{"formula": "rhombohedral HgIn₄P₄S", "sg": "R3m, no. 160", "case": "(112̄0) surface, 4.2 Å film", "xc": "HLE17", "ionization potential [eV]": 6.71}
{"formula": "orthorhombic MoSSe", "sg": "Pmma, no. 51", "case": "2D form, 2 layers", "xc": "HSEsol", "ionization potential [eV]": 5.80}
{"formula": "hexagonal Na₃Ba₃AsSb₂", "sg": "P6̄2m, no. 189", "case": "(101̄0) surface, 14.4 Å film", "xc": "PBEsol", "ionization potential [eV]": 2.86}
{"formula": "rhombohedral KPF₆", "sg": "R3̄, no. 148", "case": "(112̄0) surface, 7.3 Å film", "xc": "r²SCAN+D3(BJ)-ATM", "ionization potential [eV]": 9.74}
{"formula": "trigonal InGaSTe", "sg": "P3̄m1, no. 164", "case": "2D form, 1 layer", "xc": "r²SCAN+rVV10", "remark": "doubtful", "ionization potential [eV]": 5.22}
{"formula": "cubic NbGaF₆", "sg": "Fm3̄m, no. 225", "case": "(001) surface, 9.0 Å film", "xc": "HSE06", "ionization potential [eV]": 8.07}
{"formula": "rhombohedral ZrHgS₂", "sg": "R3̄m, no. 166", "case": "(112̄0) surface, 7.2 Å film", "xc": "PBEsol", "ionization potential [eV]": 4.73}
{"formula": "CuMoO₄-III", "case": "(001) surface, 11.6 Å film", "xc": "r2SCAN", "remark": "not the ground state", "ionization potential [eV]": 6.87}
{"formula": "matlockite-type BaFI", "case": "(100) surface, 6.9 Å film", "xc": "PBEsol", "ionization potential [eV]": 4.83}
{"formula": "rhombohedral YHBrI", "sg": "R3m, no. 160", "case": "2D form, 1 layer", "xc": "HSEsol", "remark": "doubtful", "ionization potential [eV]": 6.91}
{"formula": "CaHOF", "sg": "Pmn21", "case": "(100) surface, 7.0 Å film", "xc": "HSE06", "ionization potential [eV]": 7.22}
{"formula": "orthorhombic Tl₂Cu₂GeTe₄", "sg": "Fmm2, no. 42", "case": "(110) surface, 8.3 Å film", "xc": "HISS", "ionization potential [eV]": 5.78}
{"formula": "cubic PdTl₂Cl₆", "sg": "Fm3̄m, no. 225", "case": "(111) surface, 11.2 Å film", "xc": "PBEsol", "ionization potential [eV]": 6.87}
{"formula": "trigonal KLiMnCl₆", "sg": "P312, no. 149", "case": "(112̄0) surface, 12.5 Å film", "xc": "r2SCAN", "remark": "doubtful: the cell's symmetry or starting geometry may have kept it from a lower structure", "ionization potential [eV]": 7.24}
{"formula": "monoclinic Bi₂O₂Se", "sg": "C2/c, no. 15", "case": "(001) surface, 5.7 Å film", "xc": "LDA", "ionization potential [eV]": 6.14, "measured": "Bi2O2Se (I4/mmm): ionisation energy = 5.1 eV (n-type, valence band level)"}
{"formula": "monoclinic InAlS₃", "sg": "C2/m, no. 12", "case": "2D form, 2 layers", "xc": "r²SCAN+D3(BJ)", "ionization potential [eV]": 7.13}
{"formula": "BaMnWO6", "sg": "P312", "case": "(11-20) surface, 5.1 Å film", "xc": "PBEsol", "ionization potential [eV]": 5.94}
{"formula": "tetragonal ordered Sn₀.₅Ge₀.₂₅Si₀.₂₅", "sg": "I4̄2d, no. 122", "case": "(110) surface, 8.6 Å film, hydrogen-capped", "xc": "r²SCAN+rVV10+SOC", "ionization potential [eV]": 4.62}
{"formula": "rhombohedral CaI₂", "sg": "R3̄m, no. 166", "case": "2D form, 4 layers", "xc": "HSE06+D3", "ionization potential [eV]": 7.32}
{"formula": "orthorhombic AlAsO₄", "sg": "Cmmm, no. 65", "case": "(100) surface, 6.0 Å film", "xc": "HSE12", "ionization potential [eV]": 9.38}
{"formula": "KCoCl₃", "case": "slab cut parallel to the (101̄0) plane, about 12 Å thick (on the ordered crystal's own axes), with Na for the outermost K", "xc": "HSE06", "ionization potential [eV]": 7.06}
{"formula": "Ba2AuN", "sg": "R-3m", "case": "(11-20) surface, 14.0 Å film", "xc": "HSE06", "ionization potential [eV]": 2.99}
{"formula": "Cd2Zn3S5", "sg": "Cm", "case": "(010) surface, 7.8 Å film", "xc": "HISS", "ionization potential [eV]": 7.07}
{"formula": "cubic CoAsTe", "sg": "P2₁3, no. 198", "case": "(001) surface, 8.9 Å film", "xc": "HSE06", "ionization potential [eV]": 5.31}